amorphous Al2O3 with 7.2 OH per nm², surface O atom (bonded to 3 Al; accepting an H bond from O; 2.9 Å below the adsorbate-free surface's top heavy atom) beside intact adsorbed GaMe3, coverage 0.90 per nm² by r2SCAN on r2SCAN+rVV10 geometries (remark: one small patch, and a learned potential made the glass; the surface is metastable, as it has a lower form; a bond of the surface opens) → Bader charge of O (ground state) -1.63 e, Bader charge of O (with the core hole, counting its charge) -0.94 e
the gas-phase dissociative ionization e⁻ + SiHClBrI → SiClBrI + H⁺ + 2 e⁻ by ωB97M-V//ωB97X-D3(BJ) (remark: not checked against measurements) → thermochemical threshold energy at 0 K 17.18 eV
first transition state in the aqueous cleavage of the Hf-O bond of HfF3-OSi(OH)3 (a cluster model of a silicate of Hf) by HF2⁻, 3 further explicit waters, etchant at 1 mol/L, a path on which the metal first binds the new group; at this point: Hf-F forms by ωB97M-V/SMD//B3LYP-D4 → Hf-O Wiberg bond order (bond to the leaving group) 0.70, intrinsic atomic orbital charge on the central Hf 1.85 e, intrinsic atomic orbital charge on the leaving O -0.98 e, Hf-F Wiberg bond order (forming bond) 0.10
CaNi₂P₂ (I4/mmm) by r2SCAN (remark: not checked against measurements) → product ρλ of resistivity and mean free path (constant mean free path, along a) 13.8 ×10⁻¹⁶ Ω m², product ρλ of resistivity and mean free path (constant mean free path, along c) 10.1 ×10⁻¹⁶ Ω m², product ρλ of resistivity and mean free path (constant mean free path, averaged over directions) 12.3 ×10⁻¹⁶ Ω m²
the gas-phase dissociative ionization e⁻ + TaF4(OiPr) → TaF4 + OiPr⁺ (rearranged) + 2 e⁻ by ωB97M-V//ωB97X-D3(BJ) (remark: not checked against measurements) → thermochemical threshold energy at 0 K 10.25 eV
wurtzite AlN with Sr on 25% of the cation sites and Zr on 25% of the cation sites, stress-free, one quasi-random Al24Sr12Zr12N48 cell by r2SCAN+rVV10 → volume per cation site 27.34 Å³, c/a ratio 1.513, mean internal parameter u 0.3982
uncovered (111) face of iridium, surface Ir atom (bonded to 9 Ir, and to Cl of the adsorbate; 0.1 Å above the adsorbate-free surface's top heavy atom; one of 2 alike) beside intact adsorbed GaCl3, adsorption density 0.98 nm⁻² by r2SCAN+rVV10 (remark: at best metastable, as a reacted form is lower) → shortest bond length Ir-Ir 2.69 Å, longest bond length Ir-Ir 2.79 Å, bond length Ir-Cl (to the adsorbate) 2.43 Å
Al(dmap) adsorbed on Ni(111), dmap: 1-dimethylamino-2-propoxide by rev-vdW-DF2 → shortest bond from adsorbate Al to surface Ni 2.37 Å, longest C-C bond length within the adsorbate 1.53 Å, Al-O bond length within the adsorbate 1.75 Å, C-O bond length within the adsorbate 1.41 Å, Al-N bond length within the adsorbate 2.11 Å, longest C-N bond length within the adsorbate 1.49 Å
an O vacancy near the interface of amorphous SiO2 on amorphous InGaZnO4 (model 2), 1.2 Å into the amorphous InGaZnO4 from interface 1, at a site bonded to 1 In + 2 Zn by r2SCAN (remark: one site in one model; one charge is only metastable; the glass itself may hold the carrier; the defect moves or rebonds away from this site; a nearby site is lower; not converged with the cell's size; a lower structure may be missing; the same calculation in HSE06 missed its lab check) → transition level above valence band of amorphous InGaZnO4 (+2/+1) 1.81 eV, transition level above valence band of amorphous InGaZnO4 (+2/0) 1.55 eV
copper in place of an ruthenium atom in amorphous Ru₅₀Zr₅₀, site-averaged by r2SCAN (remark: this method missed its lab check; a learned potential made the glass; sites were chosen for an easy hop of the host's atom) → activation energy of the vacancy hop relative to Ru's own (barrier difference less binding) 0.13 eV
conversion of Al(N(CH₃)₂)2 and TiI₄ into Al(N(CH₃)₂)2I and TiI₃ (all adsorbed) on the aluminum-terminated (110) face of Al₃Ti by RPBE//rev-vdW-DF2 (remark: this method puts whole depositions too far uphill) → reaction energy (each species adsorbed separately) -0.14 eV
interstitial hydrogen near the Si₃N₄/Si(001) heterointerface, 0.5 Å on the Si side of interface 1, coordinated by 1 N at charge +1 and by 2 Si at charge -1 by r2SCAN (remark: one site in one model; the H stays a proton, with its electrons on the stack's own atoms; the same calculation in HSE06 missed its lab check) → effective correlation energy U (charge 0) -0.85 eV
TiN, substitutional C impurity at the N site (C_N) by PBEsol (remark: not checked against measurements) → relaxation volume 1.2 Å³, slope of the formation energy with tensile biaxial strain in the (001) plane -35 meV/%, slope of the formation energy with tensile strain under uniaxial stress along [100] -15 meV/%
Ru(0001), with a quarter layer of O in hcp hollows (2×2), C atom (bonded to 3 H and C) of intact adsorbed MeCHO, coverage 0.99 per nm² by PBEsol ΔSCF on r2SCAN+rVV10 geometries (remark: not checked against measurements; the hole is probably overscreened in this small cell) → core-level C 1s binding-energy shift (relative to C bonded to 3 H and C in gaseous MeCHO, after adding the adsorbate-free surface's work function) -0.67 eV
tetragonal PbTiO₃, substitutional Mg impurity at the Ti site (Mg_Ti) by HSE06 (remark: this charge state isn't settled) → distance from the Mg atom to its nearest neighbour, O (charge 0) 2.02 Å, displacement of the Mg atom from the lattice site (charge 0) 0.12 Å, distance from the Mg atom to its nearest neighbour, O (charge -2) 1.97 Å, displacement of the Mg atom from the lattice site (charge -2) 0.10 Å
the Σ17 (334)[1-10] symmetric tilt grain boundary in CsCl-type RuAl by r2SCAN → radius of the largest interstitial hole, to the nearest nucleus 2.13 Å
MoCp adsorbed on Si-terminated hexagonal MoSi2(10-11) by RPBE//rev-vdW-DF2 (remark: the same calculation in rev-vdW-DF2 missed its lab check) → formation energy (against Mo(s), CH4(g) and H2(g)) 5.43 eV
(3-aminopropyl)triethoxysilane adsorbed on amorphous SiO2 with 4.1 OH per nm², intact molecule, surface coverage 0.69 nm^-2 by r2SCAN+rVV10 (remark: one small patch, and a learned potential made the glass; the surface is metastable, as it has a lower form) → shortest hydrogen bond (O-H···N, from the surface's H to the acceptor) 1.51 Å, largest change in Si-O bond length on adsorption 0.024 Å, largest change in C-O bond length on adsorption 0.014 Å
transition state of the gas-phase ligand exchange Ti(N(CH3)2)3Cp + AlH3 → TiH(N(CH3)2)2Cp + AlH2(N(CH3)2), via the spin-singlet route by ωB97X-D3(BJ) → magnitude of the imaginary frequency 54 cm-1, Ti-Al distance (additional bond between the two reactants) 3.17 Å, Ti-Al Mayer bond order (additional bond between the two reactants) 0.24, total Hirshfeld charge on the first reactant's atoms 0.18 e
HfZrO₄ (Pc), substitutional Cu impurity at the Hf site (Cu_Hf), polar orthorhombic phase, Hf and Zr in alternate (001) planes, charge +1, spin 2, about C1 symmetry, nucleus: O with 1 Cu at 2.04 Å, 1 Zr at 2.38 Å and 1 Hf at 2.39 Å, 2.04 Å from the atom with the most spin, mean of 2 alike by HSE06 (remark: this charge is never the stable one; a lower, rearranged state exists) → principal ¹⁷O hyperfine value (smallest in size) 0.67 MHz, principal ¹⁷O hyperfine value (middle in size) 13.8 MHz, principal ¹⁷O hyperfine value (largest in size) -82.9 MHz, core-polarization part of the isotropic ¹⁷O hyperfine coupling 31.9 MHz
the reaction 2 IrSi(s) + Si2Cl6(g) → 1/2 Ir4Si5(s) + 3/2 SiCl4(g) by optB88-vdW//rev-vdW-DF2 (remark: not checked against measurements) → electronic reaction energy -0.28 eV, reaction free energy with each gas at 1 bar (200 °C) -0.49 eV, reaction free energy with each gas at 1 bar (300 °C) -0.53 eV, reaction free energy with each gas at 1 bar (400 °C) -0.57 eV
lone Rh adatom on Rh(111) strained biaxially by +1.5% by PBEsol (remark: functionals disagree on its spin) → distance to the nearest Rh atom (at its lowest site) 2.42 Å, height above the clean surface's outermost atom (at its lowest site) 1.73 Å, Bader charge (at its lowest site) 0.01 e, magnitude of its Hirshfeld spin moment (at its lowest site) 0.00 μB, energy in the hcp hollow less that in the fcc hollow -0.088 eV
isolated system of one neutral silicon atom and one neutral molybdenum atom, lowest electronic state found, positive when Mo carries the partial positive charge by scalar-relativistic r2SCAN → dipole moment (0.2 Å apart) -0.05 D, dipole moment (0.25 Å apart) -0.91 D, dipole moment (0.3 Å apart) -1.58 D, dipole moment (0.35 Å apart) -2.00 D, dipole moment (0.4 Å apart) -5.44 D, dipole moment (0.45 Å apart) 3.29 D
unsaturated bond on a Si atom bonded to three O atoms, close to the interface of SiO₂ on Si(110), 4.3 Å into the amorphous SiO2 from interface 2, total charge 0, reaction: Si• + HF → Si-F + H by r2SCAN + harmonic transition-state theory (remark: one path at one site in one model; the released atom ends up bonded, not free; may include a change elsewhere in the stack; the reactants have a lower arrangement; only H's modes are counted, with one too many at the saddle; no tunnelling; not checked against measurements) → kinetic isotope effect on the forward rate, hydrogen over deuterium (at 125 °C) 1.5, kinetic isotope effect on the forward rate, hydrogen over deuterium (at 400 °C) 1.3
InGaZnO₄ (P2/m), substitutional Fe impurity at the Ga site (Fe_Ga), ordered cation arrangement, most stable geometry at each charge q by HSE06 (remark: the supercell may bias an open shell's anisotropy; not checked against measurements) → lowest principal value of the elastic dipole (positive if it expands the crystal) (charge +1, Fermi level at the valence band top) -0.5 eV, middle principal value of the elastic dipole (positive if it expands the crystal) (charge +1, Fermi level at the valence band top) 0.7 eV, highest principal value of the elastic dipole (positive if it expands the crystal) (charge +1, Fermi level at the valence band top) 1.6 eV
polar orthorhombic (Pca21) ZrO2 with Si on 3.12% of the cation sites, stress-free, one quasi-random Zr31SiO64 cell, uniform polarization reversal through the tetragonal structure by r2SCAN+rVV10 (remark: this method missed its lab check; the path passes a structure below both polar states; real films switch at far lower fields) → intrinsic coercive field from the path's steepest slope (forward) 7.4 MV/cm, intrinsic coercive field from the path's steepest slope (backward) 7.4 MV/cm
InP, In vacancy defect (Vac_In), spin-polarized, total moment 2 μB at charge state -1 and 1 μB at charge state -2 by HSE06 (remark: the same atoms are lower as another defect; the spin is unsure) → transition level above valence band (-1/-2) 0.68 eV, transition level below conduction band (-1/-2) 0.67 eV
aqueous [VCl₂(H₂O)₄]⁺ ion, octahedral, S = 1 by B3LYP-D4/C-PCM with no outer waters → O-H bond length of the most positive H 0.973 Å, zero-point energy 267.4 kJ/mol, coordination number of V 6
amorphous TiO₂ with 4.1 OH/nm², reaction aniline → aniline* (which only swaps a proton with the surface), 1.46 nm² periodic slab, gas held at 10 Pa by transition-state theory on rev-vdW-DF2//r2SCAN+rVV10 (remark: this method missed its lab check on sticking probabilities; one patch of a glass that a learned potential made; the saddle may be that of another motion; the step only swaps a proton, and leaves the molecule whole; with estimated vibrations) → log10 of the rate constant of the reaction from the adsorbed state in s⁻¹ (250 °C) 2.3
Si(111):H (1 H per top Si), etch step (*Si)GeHCl2 + HF(g) → *SiH + GeHCl2F(g) (HF breaking the last Ge-Si back bond), 1.15 nm² surface cell by r2SCAN+rVV10 (remark: its k-points omit Γ, so the gap may be too wide) → lowest unoccupied level of the slab (after the step, with any gaseous product gone, relative to vacuum) -3.62 eV
one additional H atom incorporated in an amorphous Ti₃₅Si₂₂N₄₃ matrix, mean across supercells, quantum tunneling not included by r2SCAN + harmonic transition-state theory (remark: not checked against measurements; for H in metallic glasses such barriers are mostly above the measured ones; a learned potential made the glass; may be off by several orders of magnitude) → log10 of the diffusivity in m²/s (25 °C) -29.9, log10 of the diffusivity in m²/s (100 °C) -25.1, log10 of the diffusivity in m²/s (400 °C) -16.6
amorphous oxide with a metal composition of In:Ga:Zn = 5:1:3, H atom (of a hydroxyl; nearest O at 1.015 and 1.51 Å; its O has Zn at 2.06 Å (which has 5 O), In at 2.17 Å (6 O), In at 2.39 Å (5 O)) at interstitial H (charge -1; as a hydroxyl; nearest metals Zn at 2.4 Å, In at 2.6 Å, In at 2.7 Å, In at 2.7 Å and In at 2.8 Å) by HSE06 on r2SCAN geometries (remark: such values missed their lab check, which had only other elements; a learned potential made the glass; it may ionize in a larger cell; metals trap two of the electrons, and in HSE06 such forms are almost never as stable as charge +1) → quadrupole coupling C_Q of ²H 0.156 MHz, field-gradient asymmetry η 0.02